Computed values

Compound	Space group	Theory	Remark	Result
Co2 Cu1	P2/m, no. 10	MACE-MPA-0 (machine-learned potential)	-	Hill shear modulus 84.25 GPa; Young's modulus (Voigt–Reuss–Hill average) 218.6 GPa; ν_VRH 0.298; speed of sound (longitudinal, polycrystalline) 5.725 km/s; v_t (polycrystal) 3.073 km/s; θ_D from the mean sound velocity 455.9 K
Cd1 Ge1 I4	C2/m, no. 12	r2SCAN+rVV10	-	Hill shear modulus 9.23 GPa; Young's modulus (Voigt–Reuss–Hill average) 23.60 GPa; ν_VRH 0.278
CsLi2Cl3	P-4m2	DFT (PBEsol)	-	Hill shear modulus 10.65 GPa; Young's modulus (Voigt–Reuss–Hill average) 27.65 GPa; C11 39.58 GPa; C12 11.34 GPa; C13 19.04 GPa
Mn2 Ni3 Pt3	Cm, no. 8	PET-OMat-S (machine-learned potential)	not the ground state	Hill shear modulus 61.51 GPa; Young's modulus (Voigt–Reuss–Hill average) 163.9 GPa; ν_VRH 0.332; speed of sound (longitudinal, polycrystalline) 4.266 km/s; v_t (polycrystal) 2.139 km/s; θ_D from the mean sound velocity 300.4 K
Tl2Cu2SnSe4	C2/m	SevenNet-0 (machine-learned potential)	-	Hill shear modulus 6.85 GPa; Young's modulus (Voigt–Reuss–Hill average) 18.68 GPa; ν_VRH 0.364; speed of sound (longitudinal, polycrystalline) 2.107 km/s; v_t (polycrystal) 0.974 km/s; θ_D from the mean sound velocity 112.0 K
Fe7 Ni2	P-3m1, no. 164	DFT (PBEsol)	-	Hill shear modulus 80.82 GPa; Young's modulus (Voigt–Reuss–Hill average) 213.1 GPa; C11 345.1 GPa; C12 144.0 GPa; C13 104.0 GPa; C33 363.4 GPa
Co1 Ga1 V2	Ama2, no. 40	MACE-MPA-0 (machine-learned potential)	-	Hill shear modulus 58.22 GPa; Young's modulus (Voigt–Reuss–Hill average) 155.5 GPa; ν_VRH 0.336; speed of sound (longitudinal, polycrystalline) 5.571 km/s; v_t (polycrystal) 2.771 km/s; θ_D from the mean sound velocity 397.6 K
As1 I6 Mg1 Na1	P312, no. 149	DFT (PBEsol)	-	Hill shear modulus 7.05 GPa; Young's modulus (Voigt–Reuss–Hill average) 18.46 GPa; C11 33.82 GPa; C12 14.32 GPa; C13 8.94 GPa